Computed values

In3NPAs in P3m1 | GGA-PBEsol | density 5.660 g/cm³ | mean distance to the nearest neighbour 2.375 Å | lattice constant a 3.977 Å | lattice constant c 9.946 Å | mean distance from the In site to its first shell of neighbours 2.450 Å
rock-salt RbBr, -1% biaxial strain in the (001) plane | GGA-PBEsol | density 3.482 g/cm³ | mean distance to the nearest neighbour 3.390 Å | shortest distance from Rb to its first shell of neighbours 3.390 Å | longest distance from Rb to its first shell of neighbours 3.432 Å | strain normal to the (001) plane 0.248 % [measured: unstrained RbBr (Fm-3m): density 3.35 g/cm³ (single crystal, 300 K)]
InGaNAs in Cm | GGA-PBE | density 5.839 g/cm³ | mean distance to the nearest neighbour 2.192 Å | lattice constant a 14.87 Å | lattice constant b 3.223 Å | lattice constant c 7.263 Å | β of the conventional cell 116.6 °
C15 TiCo$_2$, +1.5% uniaxial strain along [001] | GGA-PBEsol | density 7.743 g/cm³ | mean distance to the nearest neighbour 2.444 Å | shortest distance from Co to its first shell of neighbours 2.310 Å | longest distance from Co to its first shell of neighbours 2.333 Å | mean transverse strain -0.459 %
ReMoWS9 in P3m1 | r²SCAN | density 3.866 g/cm³ | mean distance to the nearest neighbour 2.152 Å | lattice constant a 6.572 Å | lattice constant c 8.664 Å | mean distance from the S site to its 2 nearest neighbours 2.454 Å
SrSn$_2$Sb$_2$ in P$\bar{3}$m1 | r²SCAN | density 5.550 g/cm³ | mean distance to the nearest neighbour 3.068 Å | lattice constant a 5.374 Å | lattice constant c 6.803 Å | mean distance from the Sn site to its 4 nearest neighbours 3.084 Å
ZnSnAs$_2$ in P$\bar{4}$m2 | GGA-PBE | density 5.284 g/cm³ | mean distance to the nearest neighbour 2.533 Å | lattice constant a 4.219 Å | lattice constant c 5.895 Å | mean distance from the As site to its 4 nearest neighbours 2.577 Å [measured: ZnSnAs2 (chalcopyrite, I-42d): density 5.53 g/cm³ (pycnometric)]
ZrNbO$_2$ in P$\bar{6}$ | GGA-PBE | density 7.231 g/cm³ | mean distance to the nearest neighbour 2.160 Å | lattice constant a 5.100 Å | lattice constant c 6.610 Å | mean distance from the Nb site to its 6 nearest neighbours 2.250 Å